Computed values

## GaN(10-10), with one OH on each top Ga and one H on each top N, etch step *Ga + *NH + HF(g) + H2O(g) → *Ga-F + *NH-H + H2O(g) (HF splitting its H-F bond over Ga and NH, with H2O as the proton's relay), 0.99 nm² cell
r2SCAN+rVV10 results
zero-point correction to the co-adsorption energy of both molecules before reaction: 0.17 eV

## fluorinated m-ZrO2(-111) at 18.0 F/nm², etch step HF(g) → F (on 1 Zr) + H (on 1 O), with the surface's Zr-F and Zr-F formed, and O-Zr and Zr-F parted (HF splitting its H-F bond, starting over Zr and O), 1.33 nm² cell
RPBE//r2SCAN+rVV10 results
remark: not checked against measurements; a higher saddle may lie on the way; the saddle covers only a later part of the step; the surface is metastable, as it has a lower form
activation barrier (from the adsorbed state): 0.92 eV
transition-state energy (relative to the separated reactants): 0.93 eV

## TaF5* → TaF4* + F* over Al-terminated Al3Ta(110) in the presence of 2.9 C2H5 per nm², 1.4 nm² cell
RPBE//rev-vdW-DF2 results
remark: this method puts whole depositions too far uphill
reaction energy (each species adsorbed separately): -0.20 eV

## an O vacancy with added N near the interface of amorphous SiO2 on amorphous InGaZnO4 (model 2), 1.2 Å into the amorphous InGaZnO4 from interface 1
HISS results
remark: one site in one model; shallow levels aren't counted; the defect moves or rebonds away from this site; includes a wider rearrangement of the stack; a more oxidized form may be more stable; its depth differs with its charge
stable charge with the Fermi level at the VBM of amorphous InGaZnO4: 5 e

## initially clean m-HfO2(-111) after O → 2 Br exchange at 6.9 O sites per nm², reaction O(surface) + 2 HBr(g) → 2 Br(surface) + H2O(g), 1.31 nm² cell
HSE06//r2SCAN+rVV10 results
remark: not checked against measurements; a rebuilt layer, which a real surface needn't reach
mean reaction energy (from zero up to this coverage): -0.44 eV
mean reaction energy (from 5.3 per nm² up to this coverage): 0.33 eV

## gaseous C6F14, name: perfluorohexane
G0W0@ωB97X-D3(BJ)//ωB97X-D3(BJ) results
binding energy of occupied level 7 (counted from the highest, with levels of like energy grouped): 17.0 eV
binding energy of occupied level 8 (counted from the highest, with levels of like energy grouped): 17.4 eV
binding energy of occupied level 9 (counted from the highest, with levels of like energy grouped): 17.9 eV
binding energy of occupied level 10 (counted from the highest, with levels of like energy grouped): 18.2 eV
binding energy of occupied level 11 (counted from the highest, with levels of like energy grouped): 19.9 eV

## bare w-ZnO(10-10), ordered monolayer of the sulfonic acid C8H18O3S (R-SO3H → RSO3* + H*, R = octyl, H* on a surface anion), 2.39 molecules per nm², 2 per cell
optB88-vdW on rev-vdW-DF2 geometries results
remark: this kind of calculation missed its lab check; such changes were mostly too negative
change in work function on coating (the step in the vacuum level, with no band bending): 0.25 eV

## clean (0001) surface of β-Si3N4, surface N atom (bonded to Si, and to C of the adsorbate; 1.3 Å above the adsorbate-free surface's top heavy atom) beside reacted CF4 (split into CF2 (on N) and 2 × F (on Si)), coverage 0.67 per nm²
PBEsol ΔSCF on r2SCAN+rVV10 geometries results
remark: its lab check passed, but had no case like this; the surface is metastable, as it has a lower form; other products may be lower
core-level N 1s binding energy (from the vacuum level of the adsorbate-free surface, calibrated to one measured line): 404.24 eV
core-level N 1s binding-energy shift (relative to the substrate's own line): 1.42 eV

## amorphous 5:1:3 indium-gallium-zinc oxide, O atom (bonded to 1 In and 2 Zn; 4.00 Å from the defect) at interstitial H (charge +1; as a hydroxyl; nearest metals Ga at 2.5 Å, In at 2.6 Å, In at 2.6 Å, In at 2.9 Å and In at 3.1 Å)
HSE06 on r2SCAN geometries results
remark: such values missed their lab check; a learned potential made the glass
quadrupole coupling C_Q of ¹⁷O: 4.60 MHz

## cubic carbon (C) (Fd-3m), gold at a substitutional site (AuC), charge -1, spin 1, about C3v symmetry, nucleus: C with 3 C at 1.48 to 1.49 Å and 1 Au at 1.89 Å, 1.89 Å from the atom with the most spin
r2SCAN on HSE06 geometries results
remark: in a test radical the isotropic part was over 25% off the all-electron value
isotropic ¹³C hyperfine coupling a: -3.98 MHz
axial ¹³C hyperfine coupling b (A∥ = a + 2b): -1.53 MHz

## reaction Ti(CH3)2Cp2(g) + 2 (CH3)3CNH2(g) → Ti(s) + 2 CpH(g) + 2 CH3C(CH3)NH(g) + 4 CH3(g)
ωB97M(2) with measured sublimation enthalpies results
remark: the same calculation in ωB97M-V missed its lab check
reaction enthalpy at 298 K: 10.97 eV

## amorphous 2:1:3 indium-gallium-zinc oxide, In atom (neighbours O at 2.10, 2.12, 2.19, 2.22, 2.22 and 2.29 Å; nearest metal Zn at 2.97 Å; 5.39 Å from the defect) at an O vacancy holding one H (charge 0; as H on metal; the missing O was bonded to 1 In and 2 Zn; nearest metals Zn at 1.9 Å, In at 2.2 Å, Zn at 2.2 Å, In at 2.8 Å and Zn at 3.1 Å)
r2SCAN meta-GGA results
remark: not checked against measurements; a learned potential made the glass; it may ionize in a larger cell; this method's Ga and In couplings were 30 to 70% too small in two measured radicals; the isotropic part lacks core polarization; this form is never the stable one in HSE06
isotropic ¹¹⁵In hyperfine coupling: 80.5 MHz
principal ¹¹⁵In hyperfine value (smallest in size): 77.7 MHz
principal ¹¹⁵In hyperfine value (middle in size): 78.0 MHz
principal ¹¹⁵In hyperfine value (largest in size): 85.8 MHz

## normal Al-O bond in the near-interface region of Al2O3 on GaN(0001), 1.1 Å into the amorphous Al2O3 from interface 2, the N face, (000-1), of GaN against Al2O3, total charge 0, reaction: Al-O + H2 → Al-H + H-O
r2SCAN meta-GGA results
remark: one path at one site in one model; only H's modes are counted, with one too many at the saddle; not checked against measurements
zero-point correction to the forward barrier (with hydrogen): 0.057 eV
zero-point correction to the forward barrier (with deuterium): 0.040 eV
zero-point correction to the reverse barrier (with hydrogen): -0.032 eV
zero-point correction to the reverse barrier (with deuterium): -0.023 eV
zero-point correction to the reaction energy (with hydrogen): 0.089 eV
zero-point correction to the reaction energy (with deuterium): 0.063 eV

## amorphous InZnO_x (In/Zn = 2/1), O atom (bonded to 3 In and 1 Zn; 2.65 Å from the defect) at two interstitial H from a split H2 (charge 0; as one H on metal and a hydroxyl; the metals nearest to either H are Zn at 1.6 Å, Zn at 2.4 Å, In at 2.5 Å, Zn at 2.6 Å and In at 2.7 Å)
HSE06 on r2SCAN geometries results
remark: such values missed their lab check; a learned potential made the glass
quadrupole coupling C_Q of ¹⁷O: -1.84 MHz

## tin silicate model compound Si(OH)3-OSn(OH)3 undergoing Si–O cleavage by OH⁻ in aqueous medium, 3 further explicit waters, etchant at 1 mol/L, associative path
LC-ωPBE-D3(BJ)/SMD//B3LYP-D4 results
remark: this method missed its lab check; the change with temperature is unreliable; the metal has fewer neighbors than in many solids, so may react far more easily than its film; the metal may hold too few waters; forms with a further bridge, which can be much lower, were left out
log10 of the Eyring rate per bond in s⁻¹ (80 °C, 1 mol/L of etchant): 2.1

## zinc-blende ZnS, vacancy-hydrogen pair (v_S–H_i), charge +1, C2v symmetry, local vibrational mode: the highest of 3, an asymmetric Zn-H-Zn stretch
r2SCAN meta-GGA results
remark: rough, as the stretch pulls hard on its neighbours
harmonic wavenumber: 1153 cm-1
harmonic wavenumber (64-site cell, one k-point): 1152 cm-1
harmonic wavenumber (D in place of the defect's H): 818 cm-1

## alpha-Al2O3 (R-3c), Hf on Al's site next to Zr on Al's site, charge +1, spin 1/2, about C3 symmetry, nucleus: Al with 6 O at 1.81 to 2.01 Å, 3.65 Å from the atom with the most spin, mean of 3 alike
HSE06 hybrid DFT results
remark: the isotropic part lacks core polarization
isotropic ²⁷Al hyperfine coupling a: 3.19 MHz
axial ²⁷Al hyperfine coupling b (A∥ = a + 2b): 0.38 MHz

## CuAl2 (I4/mcm), randomly placed W atoms on Al sites, 6.2 per 100 lattice sites, or 9% of the Al sites
DFT (PBEsol) results
root-mean-square displacement of the atoms from their lattice sites: 0.15 Å
largest principal strain against the perfect crystal at equal volume (in any cell, uncertain by up to 2 points): 1.3 %

## amorphous Ga-Zn oxide (Ga:Zn = 5:1), O atom (bonded to 3 Ga; 2.72 Å from the defect) at interstitial H (charge -1; as H on metal; nearest metals Zn at 1.7 Å, Ga at 1.7 Å, Zn at 2.8 Å, Ga at 3.1 Å and Ga at 3.1 Å)
LAK on r2SCAN geometries results
remark: such values missed their lab check; a learned potential made the glass; usually not the lowest form at this charge
quadrupole coupling C_Q of ¹⁷O: 5.06 MHz

## amorphous 4:1:1 indium-gallium-zinc oxide, O atom (bonded to 1 In and 2 Ga; 3.22 Å from the defect) at an O vacancy (charge +2; the missing O was bonded to 2 In and 1 Ga; nearest metals In at 2.3 Å, Ga at 2.6 Å, In at 2.8 Å, Zn at 3.0 Å and In at 3.8 Å)
LAK on r2SCAN geometries results
remark: such values missed their lab check; a learned potential made the glass; the sign means little, as η is near 1
quadrupole coupling C_Q of ¹⁷O: 4.72 MHz

## [Cu(C5H7O2)2(H2O)] dissolved in water, square pyramidal, doublet, ligand bound by 4 carbonyl O; ligand, in any protonation state: acetylacetonate
ωB97M-V/SMD//B3LYP-D4 with 12 explicit outer waters results
total intrinsic atomic orbital charge on the outer waters: -0.16 e

## adsorbed CHC(O)CHC(O)O on Rh(100)
rev-vdW-DF2 results
shortest bond from adsorbate C to surface Rh: 2.01 Å
shortest bond from adsorbate O to surface Rh: 2.08 Å
longest C-H bond length within the adsorbate: 1.10 Å
longest C-C bond length within the adsorbate: 1.49 Å
longest C-O bond length within the adsorbate: 1.34 Å

## reaction SiH3N(CH3)2* → N(CH3)2* + SiH3* on Ni-terminated δ-Ni2Si(100) (axes b < a < c) precovered with 13.4 Si per nm², 1.05 nm² cell
r2SCAN+rVV10//rev-vdW-DF2 results
remark: the same calculation in rev-vdW-DF2 missed its lab check on clean surfaces' barriers; the surface itself rearranges
activation barrier from the adsorbed reactant: 0.53 eV
energy of the transition state relative to the gas-phase reactant: -0.76 eV

## abstraction reaction W(CH3)6 + Cl → W(CH2)(CH3)5 + HCl in the gas phase
ωB97X-D3(BJ) results
remark: a species has a lower, rearranged form
reaction entropy at 298 K and 1 bar: 46.4 J/(mol K)
zero-point contribution to the reaction enthalpy: -19.9 kJ/mol